{"compound": "a C dangling bond (backed by three Si) near the interface of nitrided SiO2 on the polar faces of 4H-SiC", "system": "1.0 Å into the 4H-SiC from interface 2, the C face, (000-1), of 4H-SiC against nitrided SiO2", "method": "HSE06 hybrid DFT", "remark": "one site in one model; this method failed its lab check", "Et − Ev (0/-1), 4H-SiC [eV]": 1.71, "depth of the 0/-1 charge transition level below the conduction band edge of 4H-SiC [eV]": 1.43, "(0/-1) charge transition level above the VBM of amorphous SiO₂ [eV]": 3.99, "(0/-1) charge transition level below the CBM of amorphous SiO₂ [eV]": 3.48}